CaHgCd in P-6m2, No. 187 by DFT (r2SCAN) → E_f -0.46 eV atom⁻¹
SrHg2F6 in I4/mmm, No. 139 by DFT (r2SCAN) → E_f -2.48 eV atom⁻¹
TiTa2S6 in P-31m, No. 162 by vdW-DF-cx → E_f -1.22 eV atom⁻¹
sodium lanthanum titanate in R3, No. 146 by DFT (r2SCAN) → E_f -3.31 eV atom⁻¹
LiPbF3 in P4mm, No. 99 by DFT (r2SCAN) → E_f -2.79 eV atom⁻¹
lithium orthoniobate in I-42m, No. 121 by r2SCAN+rVV10 → E_f -2.60 eV atom⁻¹
NaAsF6 in R-3 by r2SCAN+rVV10 → E_f -2.62 eV atom⁻¹
AlB2-type magnesium diboride in P6/mmm, No. 191 by DFT (r2SCAN) → E_f -0.18 eV atom⁻¹; vs experimental value: formation enthalpy -13.3 kcal/mol (298 K)
BaCaAs2O7 in P-1, No. 2 by r2SCAN+rVV10 → E_f -2.34 eV atom⁻¹
NaInSe2 in I-42d by DFT (r2SCAN) → E_f -1.00 eV atom⁻¹
Ba2ZrN2Cl2 in I4/mmm, No. 139 by r2SCAN+rVV10 → E_f -2.06 eV atom⁻¹
SrBeSi in P-6m2, No. 187 by DFT (r2SCAN) → E_f -0.32 eV atom⁻¹